Q: What does r²SCAN give for K₅H₄Cl (R3̄m)?
A: The ⟨V_Bader⟩(K) is 23.9 Å³, the ⟨V_Bader⟩(H) is 22.3 Å³ and the ⟨V_Bader⟩(Cl) is 36.6 Å³.

Q: What does r²SCAN give for SnZr₂Hf₃ (Cmmm)?
A: The atomic volume is 22 A^3/atom.

Q: What does r²SCAN give for Ga₄CuPtSc₂ (Amm2)?
A: The K_0 is 120 GPa.

Q: What does r²SCAN give for Sn₂NbTi₃N₂ (P3m1)?
A: The reflectance at 450 nm is 51 %, the reflectance at 550 nm is 50 %, the reflectance at 633 nm is 54 % and the reflectance at 650 nm is 55 %.

Q: What does r²SCAN give for BiCoSc₃ (P2₁/m)?
A: The density of electronic states at ε_F is 0.64 per eV per atom.

Task: estimate the r²SCAN result for ZrPdZn4 (P6/mmm).
Answer: imaginary part of the dielectric constant due to interband transitions at 3 eV 14 and imaginary part of the dielectric constant due to interband transitions at 5 eV 10

Task: estimate the r²SCAN result for AuRb₄O₄ (I4/m).
Answer: ab-plane hole mass 25 m₀ and hole effective mass along c 1.3 m₀

Q: What does r²SCAN give for Al₃ZnBa₄ (Pmm2)?
A: The d_NN(Zn–Al) is 2.52 angstrom, the nearest-neighbour Al–Al distance is 2.61 angstrom, the d_NN(Ba–Zn) is 3.44 angstrom and the d_NN(Ba–Al) is 3.46 angstrom.